With one-shot HSE06 on r2SCAN+rVV10 orbitals and geometries, we obtain for a free-standing (100) film of 3 cation layers cut from body-centred tetragonal (P42/mnm) AlN (indexed on a 5.3 × 5.3 × 3.1 Å cell, bare) (remark: not checked against measurements; the k-mesh can miss a band edge) an electron affinity measured from the bulk E_C to the mean of the two surface vacuum levels of 1.47 eV.

With HSE06 ΔSCF on r2SCAN+rVV10 geometries, we obtain for a surface O atom (bonded to H and Si, and to Ga of the adsorbate; donating an H bond to O; 0.1 Å below the adsorbate-free surface's top heavy atom) beside the adsorbed product of the step O-H* + GaMe3 → O-GaMe2* + CH4 on OH-terminated α-cristobalite SiO2(101) bearing 4.9 single Si–OH groups per square nanometer (adsorbed at a surface density of 0.61 × 10¹⁴ per cm²) (remark: its lab check passed, but had no case like this; the product may have lower forms) an O 1s core-electron binding energy (CEBE) from the adsorbate-free substrate's vacuum level on a scale anchored to one measured line of 539.16 eV and an oxygen 1s core-electron binding energy shift (ΔCEBE) from the same level in the substrate of 1.20 eV.

Calculations on Rh on Hf's site in HfZrO4 (Pc) (an ordered alloy, in its lowest form at each charge) with DFT (r2SCAN) (remark: the supercell may bias an open shell's anisotropy; not checked against measurements) yield a dE_f/dε_∥ ((001) biaxial strain, tension positive, charge state +1, E_F = E_VBM) of -13 meV/% and a slope of defect formation energy vs. tensile strain, uniaxial stress along [100], charge +1, Fermi level at the valence band edge of -72 meV/%.

With rev-vdW-DF2 on r2SCAN+rVV10 geometries, we obtain for the reaction Si-O + H2 → Si-H + H-O of one molecule with one Si-O bond in a-Si2N2O (for one representative 1.6 Å Si–O bond, attacked Si coordinated by 3 O and 1 N, leaving O by 2 Si, Si–O–Si angle 145°) (remark: not checked against measurements; a learned potential made the glass) a pre-reactive complex energy relative to the separated reactants (free molecule and empty glass) of -0.05 eV.

With RPBE, we obtain for a substitutional Cd impurity at the Co site (CdCo) in fluorite-type CoSi2 (remark: not checked against measurements) an elastic dipole P, with P_ij = P δ_ij (positive for expansion of the host) of 18.5 eV.

With ωB97M-V//ωB97X-D3(BJ), we obtain for gaseous WCp(CO)⁺ (triplet, cation of: carbonyl(cyclopentadienyl)tungsten) (remark: the singlet is spin-contaminated, so the true gap is probably about twice this) a ΔE_elec(singlet − triplet) of 0.27 eV.

Calculations on an adlayer of CO on Al-terminated RuAl(100) (1.07 nm² cell) with optB88-vdW//rev-vdW-DF2 (remark: not checked against measurements; lies above a mixture of thinner and denser layers in rev-vdW-DF2) yield an average adsorption energy per adsorbate at a coverage of 1.9 nm⁻² (negative if bound) of -0.78 eV.

Calculations on 90° Shockley partial dislocation with an Cu interstitial in cubic Si (#227) (Burgers vector 1/6⟨112⟩, line along ⟨110⟩, glide plane (111), core structure: glide set, with the single-period reconstruction, one defect per 15.4 Å of line) with HSE06 on r2SCAN geometries (remark: the same calculation in r2SCAN missed its lab check; the clean core has a lower form, which was corrected for) yield a dislocation binding energy for a Fermi level 0.1 eV above the valence band maximum, positive if attractive of 0.39 eV and a dislocation binding energy for a Fermi level 0.98 eV above the valence band maximum, positive if attractive of 0.75 eV.

With r2SCAN+rVV10, we obtain for Re lattice-matched in-plane to an Ag(111) substrate (remark: this method missed its lab check on wetting) a per-atom energy of deposited monolayer 1 relative to the unstrained bulk metal (negative if the film wets the substrate) of 2.31 eV, a ΔE per atom for adding monolayer 2 from unstrained bulk metal of -0.77 eV, a ΔE per atom for adding monolayer 3 from unstrained bulk metal of 0.50 eV, an excess surface energy of the monolayer-covered substrate over the bare substrate, bulk-metal reference of 5.13 J m⁻², an average energy per atom to desorb the whole first monolayer as free atoms of 5.65 eV and a first-monolayer subsurface energy relative to the surface overlayer, per atom (negative if burial is favoured) of -0.44 eV.

With ωB97M-V//ωB97X-D3(BJ), we obtain for the reaction IrF3Cl⁺(g) → IrF2Cl⁺(g) + F(g) (remark: not checked against measurements; a ground state's spin is unsure) an energy of dissociation at 0 K of 2.43 eV.

With DFT (r2SCAN), we obtain for an O atom (bonded to 1 Ga and 2 Zn; to 1 In, 1 Ga and 2 Zn without the defect; 3.18 Å from the defect) at an O vacancy (charge +2; the missing O was bonded to 2 In and 2 Zn; nearest metals In at 2.4 Å, Zn at 2.4 Å, Zn at 2.5 Å, In at 2.7 Å and Ga at 3.4 Å) in low-density amorphous InGaZnO4 (5.24 g/cm³) (remark: not checked against measurements; a learned potential made the glass; without the cell's charged background, about 0.2 eV higher per unit of positive charge; with the core hole its sign may differ) an O 1s binding energy shift without final-state effects, relative to the O average in the defect-free film of -0.03 eV and an O 1s binding energy shift in the initial-state approximation, relative to the same atom without the defect of -0.17 eV.

Calculations on a surface Ga atom (bonded to 4 N, and to Mo of the adsorbate; 1.2 Å below the adsorbate-free surface's top heavy atom) beside the adsorbed product of the step MoO2Cl2 → MoO2Cl* + Cl* on clean GaN(10-10) (adsorbed at a surface density of 1.01 × 10¹⁴ per cm²) with HSE06 ΔSCF on r2SCAN+rVV10 geometries (remark: its lab check passed, but had no case like this; its calibration, in a metal, may not carry over; the product may have lower forms) yield a Ga 2p3/2 core-electron binding energy (CEBE) from the adsorbate-free substrate's vacuum level on a scale anchored to one measured line of 1122.08 eV.

Calculations on a substitutional Cd impurity at the Hf site (CdHf) in monoclinic HfO2 (#14) (spin-polarized, total moment 1 μB at charge state +1 and 0 μB at charge state 0) with HISS (remark: the same atoms are lower as another defect; such values missed their lab check) yield an emission bandwidth at 0 K for electron capture by a center of charge +1 of 0.55 eV.

With optB88-vdW//r2SCAN+rVV10, we obtain for the reaction MoCl5 → MoCl4* + Cl* at a full inhibitor layer of aniline (bound by aniline → C6H6N* + ½ H2; 2.0 per nm²) on clean W(110) surface (1.48 nm² periodic slab model) (remark: not checked against measurements; other bonds change too) an energy of the adsorbed products relative to the separated reactants of -4.76 eV.

Calculations on the reaction MoO2Cl2 → MoO2Cl2* (between the inhibitors) at a full inhibitor layer of ethanol (bound by EtOH → C2H5O* + ½ H2; 5.7 per nm²), less one molecule per cell, on clean Ru(0001) surface (1.57 nm² periodic slab model) with optB88-vdW//r2SCAN+rVV10 (remark: not checked against measurements; the inhibitors move aside, over an unknown barrier; the top may be a constrained point on the way into the layer) yield a ΔE_TS (vs. separated reactants) of -0.82 eV.

Calculations on outward hopping of O atoms at the NiSi(111) surface with Ni/Si termination (axes b < a < c, 1.3 O atoms/nm², from its most stable site 2.15 to 4.3 Å deep to that up to 2.15 Å deep) with RPBE on rescaled rev-vdW-DF2 geometries (remark: not checked against measurements; a lower minimum on the inner side makes the barrier from there higher; the saddle leads to a state with a displaced host atom) yield an overall energy barrier without zero-point correction of 0.63 eV.

Calculations on the elementary step SiHF3* + * → SiHF2* + F* on Rh(111) with harmonic transition-state theory on rev-vdW-DF2 (remark: this method missed its lab check on barriers; it probably has a faster way to split; DFT didn't follow the whole path) yield a log10(k_f/s⁻¹) at 200 °C of 3.0, a log10(k_f/s⁻¹) at 300 °C of 4.6, a log10(k_f/s⁻¹) at 400 °C of 5.7, a 300 °C reverse rate constant per site at unit coverages, log10(k/s⁻¹) of 10.7 and a log10 of the probability of reaction per surface impingement from the gas at 300 °C of -8.9.

Calculations on the aqueous cleavage of the Si-O bond of SiF2-O in the ring SiF2O(SiH2O)3 (a cluster model of SiO2) by water (model with 3 extra explicit waters, reacting associatively in pure water) with ωB97M-V/SMD//B3LYP-D4 (remark: this method missed its lab check) yield a ΔG of the reactant complex vs. separated reactants (25 °C) of 17.3 kJ/mol, a free energy of the Si–O bond-forming transition state TS1 relative to the isolated reactants at 25 °C of 30.1 kJ/mol, a G(first intermediate, adduct) − G(separated reactants) at 25 °C of 16.4 kJ/mol, a ΔG of TS2 vs. separated reactants (H transfer, 25 °C) of 17.9 kJ/mol, a Gibbs energy ΔG of the 2nd intermediate (addition complex) relative to the infinitely separated reactants at 25 °C of 15.6 kJ/mol and a TS3 free energy vs. free reactants (H transfer with Si-O bond rupture, 25 °C) of 45.4 kJ/mol.

Calculations on the gas-phase dissociative ionization e⁻ + GeMe3Et → GeMe2Et + CH3⁺ + 2 e⁻ with B2GP-PLYP-D3(BJ)//ωB97X-D3(BJ) (remark: not checked against measurements) yield a reaction threshold energy from thermochemistry at 0 K of 13.17 eV.

With r2SCAN+rVV10, we obtain for wurtzite AlN co-doped with Mg (16.7% of cation sites) and Si (16.7% of cation sites) (fully relaxed, single Al32Mg8Si8N48 SQS, single domain) an e33^clamped-ion of -0.42 C m⁻², an ion-relaxation contribution to e33 of 1.86 C m⁻² and a clamped-ion C33 of 466 GPa.

With transition-state theory on rev-vdW-DF2//r2SCAN+rVV10, we obtain for bis(cyclopentadienyl)dimethylhafnium adsorbed on TiN(111) with a full monolayer of O at the next-layer N lattice sites and 1/3 ML H bonded to O (0.93 nm² periodic slab model) (remark: not checked against measurements) an activation energy of non-dissociative desorption at 250 °C (Arrhenius) of 0.74 eV, a 150 °C rate constant for desorption as the intact molecule, as log10(k/s⁻¹) of 9.3, a 250 °C rate constant for desorption as the intact molecule, as log10(k/s⁻¹) of 11.0, a 350 °C rate constant for desorption as the intact molecule, as log10(k/s⁻¹) of 12.2 and a 450 °C rate constant for desorption as the intact molecule, as log10(k/s⁻¹) of 12.9.

Calculations on SiI2OH_ads → SiIOH_ads + I_ads on silicon-terminated Mo3Si(110) with optB88-vdW//rev-vdW-DF2 (remark: the same calculation in rev-vdW-DF2 missed its lab check) yield a transition-state energy relative to the adsorbed reactant of 0.17 eV.

With HISS, we obtain for Au in an interstitial position (Au_i) in corundum (Al2O3) (total magnetic moment 0 μB for q = +1 and 1 μB for q = 0, metastable configuration at q = +1) (remark: one charge is never the lowest (negative U); such values missed their lab check) a vertical optical emission energy, conduction band to defect, charge +1 before capture of 1.38 eV, a Franck-Condon photoionization energy for electron release from charge 0 of 4.46 eV, a photon energy of vertical emission on hole capture at charge 0, if radiative of 4.98 eV and a vertical optical transition energy for hole ionization at q = +1 of 8.06 eV.

Calculations on perovskite (SrTiO3)_8 containing 4 substitutional Ba at Sr positions (one quasi-random cell, (001) film clamped to the lattice of SrRuO3, space group P42mc, pseudocubic axes a ≤ b) with DFT (PBEsol) (remark: the same calculation in PBEsol on the r2SCAN+rVV10 structure missed its lab check; for one orientation of the dopants) yield an optical dielectric constant along the a axis of 6.33, a high-frequency relative permittivity ε_∞ in the b direction of 6.33 and a high-frequency relative permittivity parallel to the c axis of 5.70.

With DFT (r2SCAN), we obtain for the Mg-H pair (Mg on Cu's site and interstitial H) in Cu (Fm-3m) (108-site supercell, 3.09 Å apart, sharing 3 host neighbours, H beside 6 Cu) (remark: not checked against measurements) a binding energy (positive for attraction) of 0.009 eV.

Calculations on orthorhombic Ca3Rh8B6 (#69) (structure optimized with r2SCAN, axes chosen so that c > b > a) with hybrid DFT (HSE06) yield an average Fermi velocity of 5.92 ×10⁵ m/s.

Calculations on Mg-doped wurtzite ZnO with Mg on 33.3% of cation sites ((0001) film with ε_xx = ε_yy = +1% in the film plane, one Zn32Mg16O48 SQS supercell, all dipoles reversed together via the layered hexagonal structure) with DFT (PBEsol) yield a ferroelectric polarization P_s along c, half of the total reversal 2P_s of 78.1 μC/cm2.

Calculations on an In atom (bonded to 6 O; 2.88 Å from the defect) at interstitial H (charge +1; as a hydroxyl; nearest metals In at 2.4 Å, Ga at 2.7 Å, In at 2.7 Å, In at 2.8 Å and In at 2.9 Å) in amorphous In-Ga oxide (In:Ga = 3:1) with DFT (r2SCAN) (remark: not checked against measurements; a learned potential made the glass; without the cell's charged background, about 0.2 eV higher per unit of positive charge; with the core hole its sign may differ) yield an In 1s binding energy shift without final-state effects, relative to the In average in the defect-free film of 0.21 eV and an In 1s binding energy shift in the initial-state approximation, relative to the same atom without the defect of 0.05 eV.

Calculations on the gas-phase dissociative electron attachment e⁻ + ZrBr → Zr + Br⁻ with CCSD(T)//ωB97X-D3(BJ) (remark: not checked against measurements; a ground state's spin is unsure; an atom's spin-orbit lowering may be too small) yield a reaction threshold energy from thermochemistry at 0 K of 0.56 eV.

With PBE0-D3(BJ)//ωB97X-D3(BJ), we obtain for the gas-phase DI channel e⁻ + SiHFBr2 → 2e⁻ + SiHFBr⁺ + Br (remark: not checked against measurements) a reaction threshold energy from thermochemistry at 0 K of 12.00 eV.

With RPBE//rev-vdW-DF2, we obtain for MoO2Cl2* → MoO2Cl* + Cl* on Mo(110) precovered with 23.2 B/nm² (periodic surface cell of 1.12 square nanometres) a transition-state energy relative to the adsorbed reactant of 0.69 eV, an E_a,app (from the gas-phase reactant) of 0.22 eV and a transition-state destabilisation relative to the clean surface, both energies referenced to the gas (positive = less stable) of 2.61 eV.

With hybrid DFT (HSE06), we obtain for an O vacancy with added 2 H near the interface of amorphous SiO2 on amorphous InGaZnO4 (model 2) (5.7 Å into the amorphous SiO2 from interface 1) (remark: one site in one model) a total spin magnetisation in charge state 0 of 0.00 μ_B.